* Mg3Zn5S7Se (P3m1): PET-MAD-S 1.6 (machine-learned potential) formation energy per atom -1.23 eV per atom
* MgGa2Se4 (#166): r2SCAN+D3(BJ) formation energy per atom -0.92 eV per atom
* Cu6TaVS8 (#115): PET-OMat-S (machine-learned potential) formation energy per atom -0.62 eV per atom
* ScNbV2P2 (#107): r2SCAN+SOC formation energy per atom -1.09 eV per atom
* Sc6YBiO12 (#148): r2SCAN formation energy per atom -3.40 eV per atom
* Cd4S2SeTe (#115): PET-MAD-S 1.6 (machine-learned potential) formation energy per atom -0.73 eV per atom
* ZrAuCl6 (#2): PET-OMat-S (machine-learned potential) (remark: doubtful: it includes the strain energy of another functional's geometry) formation energy per atom -1.33 eV per atom
* Ta5Nb3Pt4 (I4mm): optB88-vdW (remark: doubtful: it includes the strain energy of another functional's geometry) formation energy per atom -0.43 eV per atom